| formula | symmetry | system | method | surface energy per unit area [J m-2] |
|---|---|---|---|---|
| (001)-oriented Rh2Al9 surface | P2_1/c | 4.3 Å thin film | SevenNet-0 (machine-learned potential) | 1.29 |
| Rb2ClI | P4/mmm | (110) surface, 11.7 Å film | revPBE+D3(BJ) | 0.32 |